Computed values

orthorhombic Y3Ir (Pnma, #62) by r2SCAN meta-GGA → Fermi velocity 1.75 10⁵ m/s
hexagonal Th3PtCd5 (P-6, #174) by r2SCAN meta-GGA → Fermi velocity 3.53 10⁵ m/s
U2Os3Ga (P63/mmc) by r2SCAN meta-GGA → Fermi velocity 2.15 10⁵ m/s
orthorhombic LaCu3SbS2 (Ama2, #40) by r2SCAN meta-GGA → Fermi velocity 5.95 10⁵ m/s